Calculated properties

With r²SCAN, we obtain for the (10-10) surface of Y3Mg3RhPtCu (P-6) (ending in YMgCu over Mg and Rh and, on the other side, ending in Mg over Pt) an average surface energy of 1.14 J m⁻² and a mean direction-averaged surface stress (tensile positive) of 0.6 N/m.
Calculations on Cl on O's site in Li2O2 (C2/m) with HSE06 yield a transition level ε(1+/0) measured from the VBM of 1.28 eV, a donor ionization energy (1+/0) of 3.62 eV, an acceptor ionization energy (0/1-) of 2.61 eV and a transition level ε(0/1-) measured down from the CBM of 2.30 eV.
Calculations on a (100)-oriented surface of Ba$_{4}$Si$_{3}$Br$_{2}$ (P2$_{1}$/c, #14) (top layer Br, then Br and Ba, from the bulk band edges) with HSE06 yield a CBM depth below vacuum of 3.26 eV.
With r²SCAN, we obtain for a (101)-oriented surface of As$_{2}$O$_{5}$ (arsenic anhydride) (P4$_{1}$2$_{1}$2, #92) (top layer As, then O and O) a mean tensile surface stress (τ$_{11}$ + τ$_{22}$)/2 of 0.3 N/m.
Calculations on Ni$_{3}$P$_{2}$Se$_{8}$ (P$\bar{3}$m1, #164) with r²SCAN+rVV10 yield an exfoliation energy per unit area of 28.2 meV/Å², an exfoliation energy per atom of 97 meV/atom, a monolayer IP of 5.79 eV, an electron affinity of the monolayer of 4.83 eV and a layer thickness d (between outermost atomic centres) of 9.15 angstrom.
Calculations on the (011) surface of SrMn(SeO3)2 (P21/c) (ending in O over Mn, from the bulk band edges) with HSE06 yield a CBM depth below vacuum of 1.50 eV.
Calculations on the (011) surface of C9H11Cu2N15 (P-1) (ending in N (out of HN) over H, H, HN, H (out of HN) and C2H) with r²SCAN+rVV10 yield a surface formation energy of 0.22 J m⁻².
With r²SCAN, we obtain for GaP$_{3}$O$_{9}$ (gallium metaphosphate) (P2$_{1}$/c, #14) a NN P–O separation of 1.48 angstrom and a NN Ga–O separation of 1.93 angstrom.